Simulation summary

* GeSi<sub>5</sub>N<sub>8</sub> in #166: HSE06 calculated smallest direct gap 3.673 eV
* Ga<sub>2</sub>SeS, sheet, uniaxial Δa/a<sub>0</sub> = -1%, with a the shortest lattice vector: HSE06 calculated smallest direct gap 3.138 eV
* CuY<sub>2</sub>NaS<sub>4</sub> in #63, uniaxial [001] strain of +1.5%: PBE0 calculated smallest direct gap 2.659 eV
* LuSbO<sub>4</sub> in #18: SCAN calculated smallest direct gap 2.256 eV
* GaInAl2TeSe3, two-dimensional crystal, -2% biaxial strain in its plane: PBE0@PBE calculated smallest direct gap 3.123 eV
* AlInAsSb in #160, at 2 GPa: WC (remark: doubtful: the gap is so narrow that the bands may be crossed or inverted) calculated smallest direct gap 0.048 eV
* Sn<sub>2</sub>ZnMgO<sub>6</sub> in #8: HSE06@PBE calculated smallest direct gap 3.411 eV
* HZO in #115, uniaxial [001] strain of -1%: GW (G0W0@LDA) calculated smallest direct gap 6.121 eV